Relaxed structures from a DFT study of the gas-phase ligand exchange TiHF3 + AlH3 → TiH2F2 + AlH2F

They can include metastable forms and fragments. Learned potentials proposed many of the starting structures.

The products' complex (1 Al, 3 F, 4 H and 1 Ti atoms, singlet), relaxed in ωB97X-D3(BJ):
9
pbc="F F F"
Ti 0.734 -0.406 0.902
F -0.633 0.99 0.475
F 2.286 0.008 1.589
F 0.446 -0.506 -1.073
H 0.571 -2.041 0.989
Al -0.819 0.78 -1.323
H -0.155 2.008 -2.049
H -2.204 0.106 -1.637
H -0.226 -0.94 2.127

An intermediate (1 Al, 3 F, 4 H and 1 Ti atoms, singlet), relaxed in ωB97X-D3(BJ):
9
pbc="F F F"
Ti 0.926 -0.595 0.55
F 0.714 0.73 -0.933
F 1.907 0.307 1.679
F 1.652 -1.943 -0.289
H -0.026 -1.419 1.615
Al -1.077 0.86 -0.834
H -1.488 2.235 -0.185
H -1.747 0.119 -2.051
H -0.86 -0.296 0.447

The reactants' complex (1 Al, 3 F, 4 H and 1 Ti atoms, singlet), relaxed in ωB97X-D3(BJ):
9
pbc="F F F"
Ti 0.312 1.153 -0.121
F -0.969 2.322 -0.415
F 1.032 1.648 1.383
F 1.351 1.282 -1.511
H 1.011 -0.575 0.165
Al -0.386 -1.52 0.161
H -1.109 0.021 -0.117
H -0.489 -2.356 -1.171
H -0.753 -1.974 1.625
